{"formula": "ordered Si₀.₅Ge₀.₅O₂", "sg": "Cc, #9", "case": "under biaxial strain of -0.8% in the (001) plane", "xc": "r2SCAN", "remark": "doubtful: two programs disagree under PBEsol", "mean nearest-neighbour distance [angstrom]": 1.638}
{"formula": "cubic diamond (C)", "case": "+3% [110]/[001] shear strain", "xc": "r2SCAN", "mean nearest-neighbour distance [angstrom]": 1.523, "minimum first-shell coordination distance d_min of C [angstrom]": 1.523, "first-shell C bond distance (max.) [angstrom]": 1.564}
{"formula": "FeLaGe₃", "sg": "I4mm, #107", "case": "biaxially strained by -2.25% in the (001) plane, cell otherwise fixed", "xc": "r2SCAN", "mean nearest-neighbour distance [angstrom]": 2.437, "minimum first-shell coordination distance d_min of La [angstrom]": 3.062, "first-shell La bond distance (max.) [angstrom]": 3.417}
{"formula": "MgGa2Se4", "sg": "I-4", "case": "on the lattice of MgAl2Se4", "xc": "r2SCAN", "mean nearest-neighbour distance [angstrom]": 2.442, "mean distance between the gallium site and the 4 closest atoms [angstrom]": 2.419}
{"formula": "Y₃ZnN", "sg": "Pmmm, #47", "case": "at the lattice parameters of MgY₃N", "xc": "r2SCAN", "mean nearest-neighbour distance [angstrom]": 2.640, "mean distance between the zinc site and the 12 closest atoms [angstrom]": 3.489}
{"formula": "AlGaSe2", "sg": "Cm", "case": "on the lattice of AlGaTe2", "xc": "r²SCAN+D3(BJ)", "mean nearest-neighbour distance [angstrom]": 2.482, "mean distance between the selenium site and the 3 closest atoms [angstrom]": 2.539}
{"formula": "InAl2P2Bi", "sg": "P3m1", "case": "on the lattice of InAl2P2Sb", "xc": "r2SCAN", "mean nearest-neighbour distance [angstrom]": 2.472, "mean distance between the bismuth site and the 4 closest atoms [angstrom]": 2.748}
{"formula": "MnYSi", "sg": "P4/nmm, #129", "case": "at the lattice parameters of LaMnSi", "xc": "r²SCAN+D3(BJ)", "mean nearest-neighbour distance [angstrom]": 2.639, "mean distance between the yttrium site and the 8 closest atoms [angstrom]": 3.107}
{"formula": "AlIn₅As₂Sb₄", "sg": "P3m1, #156", "case": "biaxially strained by +2% in the (0001) plane, cell otherwise fixed", "xc": "r2SCAN", "mean nearest-neighbour distance [angstrom]": 2.735, "minimum first-shell coordination distance d_min of Al [angstrom]": 2.463, "first-shell Al bond distance (max.) [angstrom]": 2.717}
{"formula": "GaIn3As4", "sg": "P-3m1", "case": "+3% shear strain between [1-100] and [0001]", "xc": "r2SCAN", "mean nearest-neighbour distance [angstrom]": 2.757, "minimum first-shell coordination distance d_min of In [angstrom]": 2.810, "first-shell In bond distance (max.) [angstrom]": 2.917}
{"formula": "Al₂B₂N₂SbAs", "sg": "Cm, #8", "case": "at the lattice parameters of Ga₂B₂N₂SbAs", "xc": "r2SCAN", "mean nearest-neighbour distance [angstrom]": 1.839, "mean distance between the aluminum site and the 3 closest atoms [angstrom]": 1.999}
{"formula": "ordered BaTe₀.₇₅Se₀.₂₅", "sg": "Pm3̄m, #221", "case": "at the lattice parameters of Ba₄PoTe₃", "xc": "r2SCAN", "mean nearest-neighbour distance [angstrom]": 3.549, "mean distance between the selenium site and the 6 closest atoms [angstrom]": 3.549}
{"formula": "ordered CuAlS₁.₅Te₀.₅", "sg": "C2, #5", "case": "biaxially strained by +2.25% in the (100) plane, cell otherwise fixed", "xc": "r2SCAN", "mean nearest-neighbour distance [angstrom]": 2.352, "minimum first-shell coordination distance d_min of S [angstrom]": 2.302, "first-shell S bond distance (max.) [angstrom]": 2.404}
{"formula": "BeCs₄As₂", "sg": "R3̄m, #166", "case": "at the lattice parameters of Cs₄BeP₂", "xc": "r2SCAN", "mean nearest-neighbour distance [angstrom]": 2.928, "mean radius of the first coordination shell around the arsenic site [angstrom]": 2.056}
{"formula": "LaAcK₂Se₄", "sg": "P2/m, #10", "case": "at the lattice parameters of K₂AcLaS₄", "xc": "r2SCAN", "mean nearest-neighbour distance [angstrom]": 3.054, "mean distance between the selenium site and the 6 closest atoms [angstrom]": 3.119}
{"formula": "fluorite CaF₂", "case": "+1.5% [110] uniaxial strain, lateral dimensions fixed", "xc": "r2SCAN", "mean nearest-neighbour distance [angstrom]": 2.358, "minimum first-shell coordination distance d_min of Ca [angstrom]": 2.358, "first-shell Ca bond distance (max.) [angstrom]": 2.376}
{"formula": "K2LaYO4", "sg": "P2/m", "case": "+3.38% shear strain between [010] and [001]", "xc": "r2SCAN", "mean nearest-neighbour distance [angstrom]": 2.450, "minimum first-shell coordination distance d_min of La [angstrom]": 2.426, "first-shell La bond distance (max.) [angstrom]": 2.447}
{"formula": "ZnIn", "sg": "I4₁/amd, #141", "case": "at the lattice parameters of InSn", "xc": "r2SCAN", "mean nearest-neighbour distance [angstrom]": 3.313, "mean distance between the zinc site and the 12 closest atoms [angstrom]": 3.367}
{"formula": "RhIr₂", "sg": "Immm, #71", "case": "at the lattice parameters of Ir₂Ni", "xc": "r2SCAN", "mean nearest-neighbour distance [angstrom]": 2.615, "mean distance between the rhodium site and the 12 closest atoms [angstrom]": 2.648}
{"formula": "AlB₂P₂As", "sg": "Imm2, #44", "case": "biaxially strained by +1% in the (100) plane, cell otherwise fixed", "xc": "HSE06", "mean nearest-neighbour distance [angstrom]": 2.090, "minimum first-shell coordination distance d_min of P [angstrom]": 2.028, "first-shell P bond distance (max.) [angstrom]": 2.058}
{"formula": "Hf3VC4", "sg": "I4/mmm", "case": "on the lattice of Hf3TaC4", "xc": "r2SCAN", "mean nearest-neighbour distance [angstrom]": 2.276, "mean distance between the vanadium site and the 6 closest atoms [angstrom]": 2.280}
{"formula": "TiSnPtS6", "sg": "P3m1", "case": "+3.6% shear strain between [1-100] and [11-20]", "xc": "r²SCAN+D3(BJ)", "mean nearest-neighbour distance [angstrom]": 2.440, "minimum first-shell coordination distance d_min of S [angstrom]": 2.375, "first-shell S bond distance (max.) [angstrom]": 2.559}
{"formula": "In₄NAs₃", "sg": "Amm2, #38", "case": "biaxially strained by -2.25% in the (001) plane, cell otherwise fixed", "xc": "r2SCAN", "mean nearest-neighbour distance [angstrom]": 2.382, "minimum first-shell coordination distance d_min of As [angstrom]": 2.525, "first-shell As bond distance (max.) [angstrom]": 2.651}
{"formula": "WSTe", "sg": "R3m, #160", "case": "biaxially strained by +2% in the (0001) plane, cell otherwise fixed", "xc": "r²SCAN+D3(BJ)", "mean nearest-neighbour distance [angstrom]": 2.536, "minimum first-shell coordination distance d_min of Te [angstrom]": 2.714, "first-shell Te bond distance (max.) [angstrom]": 2.715}